First-principles data

Compound	Case	Method	Remark	Relative energy with respect to AbA Ba stacking [meV per unit cell]	Interlayer spacing d (between the facing atomic planes) [angstrom]
a bilayer of boron phosphide on MoSSe (S-Mo-Se from the bottom) midway between AbA Ba and AbA Cb stacking	sites lettered from the bottom, anions in capitals, strained to a common lattice	optB86b-vdW	not checked against measurements; sensitive to the choice of valence shells	-3.76	3.507